Computed values

formula	system	theory	remark	net p spin on the atom (in its PAW sphere) [electrons]
gallium nitride	Li substitutional on Ga, charge 0, spin 1, about Cs symmetry, nucleus: N with 3 Ga at 1.95 Å and 1 Li at 2.33 Å, with the most spin, mean of 2 alike	HSE06	-	0.503
α-alumina	C–vacancy complex (C_Al–v_Al), charge +1, spin 3/2, about C1 symmetry, nucleus: O with 4 Al at 1.87 to 2.01 Å, 6.79 Å from the atom with the most spin	HSE06	a state with opposed spins is lower; the ground state is unsure	0.115